Simulation summary

| compound | symmetry | method | remark | magnetic moment per atom [μB/atom] |
|---|---|---|---|---|
| RbThF5 | P21/c, No. 14 | PBE0 | - | 0.00 |
| Rb2AgScF6 | Fm-3m | DFT-r2SCAN | - | 0.00 |
| HfZr4O | Cc | DFT-r2SCAN | - | 0.00 |
| LaSc3Se6 | P21/m, No. 11 | DFT-r2SCAN | - | 0.00 |
| NpRu6Al5 | Cmmm, No. 65 | DFT-r2SCAN | - | 0.13 |
| Ti2VO5 | P21/m, No. 11 | r²SCAN+U | the magnetic order is undecided | 0.00 |
| BaIn2Ge2 | P-3m1, No. 164 | DFT-PBEsol | - | 0.00 |
| CuFeO3 | R-3 | r²SCAN+U | - | 0.60 |
| Hf3ZrBN3 | R3m, No. 160 | DFT-r2SCAN | - | 0.00 |
| pyrite-type GeN2 | - | DFT-r2SCAN | - | 0.00 |
| ordered InSb0.25As0.75 | P-43m, No. 215 | r²SCAN+rVV10 | - | 0.00 |
| Ni3Bi2S2 | C2/m | r²SCAN+rVV10 | - | 0.00 |